Calculated properties

## Ba3Hf2MnO9 (P-3m1)
rMS-RPBEl results
energy of formation: -2.89 eV per atom

## PbBi2Po4 (R-3m)
SCAN+rVV10 results
remark: doubtful: it includes the strain energy of another functional's geometry
energy of formation: -0.09 eV per atom

## Y2Si2O7 (P43212)
LDA results
remark: doubtful: it includes the strain energy of another functional's geometry
energy of formation: -3.63 eV per atom

## CaIrZn2 (Cmcm)
PBEsol results
energy of formation: -0.31 eV per atom